Al2GeSe (Pmmm); SevenNet-0 (machine-learned potential) (remark: doubtful); VRH shear modulus G: 29.29 GPa; modulus of elasticity (Hill average): 78.91 GPa; VRH Poisson's ratio: 0.347; longitudinal wave velocity of the polycrystalline aggregate: 5.206 km/s; aggregate shear-wave velocity VS: 2.520 km/s; θD from the mean sound velocity: 318.8 K
Tl3AsSe2S (Cm); PET-OMAD-S (machine-learned potential); VRH shear modulus G: 6.50 GPa; modulus of elasticity (Hill average): 17.81 GPa; highest zone-center phonon frequency of the computed cell: 330.1 cm-1; alloy formation enthalpy from the R3m parent compounds Tl3AsSe3 and Tl3AsS3: 1.752 meV atom⁻¹; VRH Poisson's ratio: 0.370; longitudinal wave velocity of the polycrystalline aggregate: 2.023 km/s
Ti3RuZn2 (P4/mmm); MACE-MPA-0 (machine-learned potential); VRH shear modulus G: 63.93 GPa; modulus of elasticity (Hill average): 165.5 GPa; second-order elastic constant C11: 200.7 GPa; second-order elastic constant C12: 118.2 GPa; second-order elastic constant C13: 100.9 GPa; second-order elastic constant C33: 174.4 GPa
CaAgO2 (C2/m); GGA-PBEsol; VRH shear modulus G: 46.11 GPa; modulus of elasticity (Hill average): 120.6 GPa; highest zone-center phonon frequency of the computed cell: 476.6 cm-1; VRH Poisson's ratio: 0.308; longitudinal wave velocity of the polycrystalline aggregate: 5.411 km/s; aggregate shear-wave velocity VS: 2.850 km/s
Ra2Sr4NiPdO10 (C2/m); PET-MAD-S 1.6 (machine-learned potential); VRH shear modulus G: 55.33 GPa; modulus of elasticity (Hill average): 138.8 GPa; highest zone-center phonon frequency of the computed cell: 566.8 cm-1; VRH Poisson's ratio: 0.254; longitudinal wave velocity of the polycrystalline aggregate: 4.942 km/s; aggregate shear-wave velocity VS: 2.838 km/s
VSn2PtS7Te (Cm); SevenNet-0 (machine-learned potential); VRH shear modulus G: 13.60 GPa; modulus of elasticity (Hill average): 35.46 GPa; highest zone-center phonon frequency of the computed cell: 320.3 cm-1; alloy formation enthalpy from the R3m parent compounds Sn3PtS7Te and V3PtS7Te: -2.726 meV atom⁻¹; VRH Poisson's ratio: 0.304; longitudinal wave velocity of the polycrystalline aggregate: 3.126 km/s
La4Ru4SnGeSi2 (I4mm); MACE-MPA-0 (machine-learned potential); VRH shear modulus G: 34.67 GPa; modulus of elasticity (Hill average): 86.08 GPa; highest zone-center phonon frequency of the computed cell: 304.8 cm-1; alloy formation enthalpy from the P4mm parent compounds La2Ru2GeSi and La2Ru2SnSi: 6.885 meV atom⁻¹; VRH Poisson's ratio: 0.241; longitudinal wave velocity of the polycrystalline aggregate: 3.721 km/s
HfZrTi2Fe4Ir4Ga4 (I-42m); PET-OMat-S (machine-learned potential); VRH shear modulus G: 92.66 GPa; modulus of elasticity (Hill average): 239.9 GPa; highest zone-center phonon frequency of the computed cell: 302.6 cm-1; alloy formation enthalpy from the P-4m2 parent compounds HfTiFe2Ir2Ga2 and ZrTiFe2Ir2Ga2: 0.117 meV atom⁻¹; VRH Poisson's ratio: 0.295; longitudinal wave velocity of the polycrystalline aggregate: 5.166 km/s
Zn7S3TeSe3 (Cm); Stillinger-Weber (force field); VRH shear modulus G: 32.62 GPa; modulus of elasticity (Hill average): 86.32 GPa; highest zone-center phonon frequency of the computed cell: 448.7 cm-1; alloy formation enthalpy from the Imm2 parent compounds Zn7S3Te4 and Zn7S3Se4: 8.404 meV atom⁻¹; VRH Poisson's ratio: 0.323; longitudinal wave velocity of the polycrystalline aggregate: 5.072 km/s
CsCuO (I4/mmm); MACE-MPA-0 (machine-learned potential); VRH shear modulus G: 8.74 GPa; modulus of elasticity (Hill average): 23.44 GPa; second-order elastic constant C11: 42.06 GPa; second-order elastic constant C12: 14.07 GPa; second-order elastic constant C13: 15.24 GPa; second-order elastic constant C33: 48.62 GPa
Ir4YBiO12 (C2/m); MACE-MPA-0 (machine-learned potential); VRH shear modulus G: 44.10 GPa; modulus of elasticity (Hill average): 118.2 GPa; highest zone-center phonon frequency of the computed cell: 586.6 cm-1; alloy formation enthalpy from the P-31m parent compounds Ir2BiO6 and Ir2YO6: -1.975 meV atom⁻¹; VRH Poisson's ratio: 0.340; longitudinal wave velocity of the polycrystalline aggregate: 4.513 km/s
SrCaAu4Al2 (C2/m); PET-OMat-S (machine-learned potential); VRH shear modulus G: 25.03 GPa; modulus of elasticity (Hill average): 64.76 GPa; highest zone-center phonon frequency of the computed cell: 285.0 cm-1; alloy formation enthalpy from the P63/mmc parent compounds CaAu2Al and SrAu2Al: 14.08 meV atom⁻¹; VRH Poisson's ratio: 0.294; longitudinal wave velocity of the polycrystalline aggregate: 3.146 km/s
Al3GaP3Sb (Amm2); HSE; VRH shear modulus G: 46.20 GPa; modulus of elasticity (Hill average): 116.0 GPa; VRH Poisson's ratio: 0.255; hardness (Vickers, empirical estimate): 6.976 GPa; longitudinal wave velocity of the polycrystalline aggregate: 6.450 km/s; aggregate shear-wave velocity VS: 3.699 km/s
HgS (Cmc21); r²SCAN; VRH shear modulus G: 14.58 GPa; modulus of elasticity (Hill average): 40.37 GPa; VRH Poisson's ratio: 0.384; longitudinal wave velocity of the polycrystalline aggregate: 3.236 km/s; aggregate shear-wave velocity VS: 1.403 km/s; θD from the mean sound velocity: 159.1 K; vs experiment: HgS (cinnabar, P3121): longitudinal speed of sound = 2.4 km/s, transverse speed of sound = 1.27 km/s; HgS (phase not stated): Debye temperature = 152 K (calorimetric, extrapolated to 0 K)
Cd2HgS3 (Cmc21); r²SCAN; VRH shear modulus G: 16.11 GPa; modulus of elasticity (Hill average): 44.34 GPa; VRH Poisson's ratio: 0.376; longitudinal wave velocity of the polycrystalline aggregate: 3.793 km/s; aggregate shear-wave velocity VS: 1.691 km/s; θD from the mean sound velocity: 192.7 K
In3Al2GaSb6 (P31m); MACE-MPA-0 (machine-learned potential); VRH shear modulus G: 20.94 GPa; modulus of elasticity (Hill average): 54.30 GPa; highest zone-center phonon frequency of the computed cell: 283.6 cm-1; alloy formation enthalpy from the P3m1 parent compounds InGaSb2 and InAlSb2: -1.926 meV atom⁻¹; VRH Poisson's ratio: 0.296; hardness (Vickers, empirical estimate): 3.162 GPa
Ti2Ir5Rh (I4/mmm); PET-MAD-S 1.6 (machine-learned potential); VRH shear modulus G: 172.1 GPa; modulus of elasticity (Hill average): 421.1 GPa; highest zone-center phonon frequency of the computed cell: 226.1 cm-1; alloy formation enthalpy from the Pm-3m parent compounds TiIr3 and TiRh3: -2.160 meV atom⁻¹; VRH Poisson's ratio: 0.223; longitudinal wave velocity of the polycrystalline aggregate: 5.353 km/s
YScO4 (Cm); MACE-MPA-0 (machine-learned potential); VRH shear modulus G: 59.47 GPa; modulus of elasticity (Hill average): 159.2 GPa; VRH Poisson's ratio: 0.338
BeZnTeS (Cm); r²SCAN; VRH shear modulus G: 38.14 GPa; modulus of elasticity (Hill average): 96.34 GPa; highest zone-center phonon frequency of the computed cell: 512.3 cm-1; alloy formation enthalpy from the R3m parent compounds BeZnTe2 and BeZnS2: 67.22 meV atom⁻¹; VRH Poisson's ratio: 0.263; longitudinal wave velocity of the polycrystalline aggregate: 5.053 km/s
Cd2HgSeTe2 (I-4m2); GGA-PBEsol; VRH shear modulus G: 14.21 GPa; modulus of elasticity (Hill average): 38.56 GPa; VRH Poisson's ratio: 0.356; longitudinal wave velocity of the polycrystalline aggregate: 3.127 km/s; aggregate shear-wave velocity VS: 1.477 km/s; θD from the mean sound velocity: 155.4 K
LaAuCuPt (Cmc21); PET-MAD-S 1.6 (machine-learned potential); VRH shear modulus G: 24.75 GPa; modulus of elasticity (Hill average): 68.22 GPa; highest zone-center phonon frequency of the computed cell: 186.7 cm-1; alloy formation enthalpy from the Cmcm parent compounds LaAuCu2 and LaAuPt2: -75.77 meV atom⁻¹; VRH Poisson's ratio: 0.378; longitudinal wave velocity of the polycrystalline aggregate: 3.208 km/s
AuAg3In8 (Pm-3m); SevenNet-0 (machine-learned potential); VRH shear modulus G: 7.33 GPa; modulus of elasticity (Hill average): 20.82 GPa; second-order elastic constant C11: 52.40 GPa; second-order elastic constant C12: 38.45 GPa; second-order elastic constant C44: 7.58 GPa; VRH Poisson's ratio: 0.419
Ca2LaYAl4Si4 (C2/m); SevenNet-0 (machine-learned potential); VRH shear modulus G: 22.98 GPa; modulus of elasticity (Hill average): 60.34 GPa; highest zone-center phonon frequency of the computed cell: 342.0 cm-1; alloy formation enthalpy from the P-3m1 parent compounds CaLaAl2Si2 and CaYAl2Si2: 4.508 meV atom⁻¹; VRH Poisson's ratio: 0.313; longitudinal wave velocity of the polycrystalline aggregate: 5.048 km/s
Lu4ZrTi3O14 (R-3m); MACE-MPA-0 (machine-learned potential); VRH shear modulus G: 96.76 GPa; modulus of elasticity (Hill average): 247.6 GPa; highest zone-center phonon frequency of the computed cell: 787.0 cm-1; VRH Poisson's ratio: 0.279; longitudinal wave velocity of the polycrystalline aggregate: 6.552 km/s; aggregate shear-wave velocity VS: 3.626 km/s
Hf5SSe8Te (Cm); PET-MAD-S 1.6+D3(BJ) (machine-learned potential); VRH shear modulus G: 20.43 GPa; modulus of elasticity (Hill average): 50.14 GPa; VRH Poisson's ratio: 0.227
SrAuZn2Sn (I4mm); PET-OMat-S (machine-learned potential); VRH shear modulus G: 14.34 GPa; modulus of elasticity (Hill average): 39.45 GPa; second-order elastic constant C11: 78.82 GPa; second-order elastic constant C12: 31.74 GPa; second-order elastic constant C13: 47.28 GPa; second-order elastic constant C33: 65.62 GPa
CuCd2AlSe4 (I-4); GGA-PBEsol; VRH shear modulus G: 20.96 GPa; modulus of elasticity (Hill average): 56.48 GPa; second-order elastic constant C11: 79.96 GPa; second-order elastic constant C12: 53.74 GPa; second-order elastic constant C13: 53.04 GPa; second-order elastic constant C33: 75.99 GPa
V2Co3Ni (C2); MACE-MPA-0 (machine-learned potential); VRH shear modulus G: 76.42 GPa; modulus of elasticity (Hill average): 204.7 GPa; highest zone-center phonon frequency of the computed cell: 254.9 cm-1; alloy formation enthalpy from the Immm parent compounds VNi2 and VCo2: 14.69 meV atom⁻¹; VRH Poisson's ratio: 0.340; longitudinal wave velocity of the polycrystalline aggregate: 6.180 km/s
Na2LiCa6N3Se3 (C2/m); PET-OMAD-S (machine-learned potential); VRH shear modulus G: 30.50 GPa; modulus of elasticity (Hill average): 77.43 GPa; highest zone-center phonon frequency of the computed cell: 608.4 cm-1; alloy formation enthalpy from the P4/mmm parent compounds LiCa2NSe and NaCa2NSe: -1.345 meV atom⁻¹; VRH Poisson's ratio: 0.269; longitudinal wave velocity of the polycrystalline aggregate: 5.433 km/s
Co3Pd3Ni (R3m); PET-OMat-S (machine-learned potential); VRH shear modulus G: 73.01 GPa; modulus of elasticity (Hill average): 193.4 GPa; second-order elastic constant C11: 306.8 GPa; second-order elastic constant C12: 136.6 GPa; second-order elastic constant C13: 112.6 GPa; second-order elastic constant C33: 315.1 GPa
BaFeCoP2 (I-4m2); PET-OMat-S (machine-learned potential); VRH shear modulus G: 58.94 GPa; modulus of elasticity (Hill average): 143.6 GPa; second-order elastic constant C11: 175.7 GPa; second-order elastic constant C12: 42.49 GPa; second-order elastic constant C13: 48.60 GPa; second-order elastic constant C33: 136.2 GPa
WFe5Al4 (P4/mmm); EAM (force field); VRH shear modulus G: 38.82 GPa; modulus of elasticity (Hill average): 100.4 GPa; second-order elastic constant C11: 160.6 GPa; second-order elastic constant C12: 87.83 GPa; second-order elastic constant C13: 75.95 GPa; second-order elastic constant C33: 67.25 GPa